LaIr2AsSi (I4mm) / LAK / average volume per atom: 18 Å³/atom